crystal	space group	theory	result
BaCdO2	P3_121	r2SCAN meta-GGA	formation energy from the elements -1.99 eV per atom
cobaltous perchlorate	R-3	HSE06 hybrid DFT	calculated E_g^dir 4.99 eV
GaAl2P3	Cc	r2SCAN, quasi-harmonic to first order	direction-averaged linear expansion coefficient α_L(300 K) computed with the r2SCAN functional 4.0 ppm/K; linear thermal expansivity α averaged from 300 K to 1000 K using the r2SCAN meta-GGA 4.9 ppm/K; r2SCAN Grüneisen parameter γ at 300 K 0.62; r2SCAN thermal pressure coefficient at 300 K 1.05 MPa/K
Ca3AlSb3	Pnma	the study of doping limits (r2SCAN+rVV10, against HSE06's band edges)	n-type Fermi-level pinning position below the conduction band edge -0.179 eV; p-type doping limit above the VBM -0.34 eV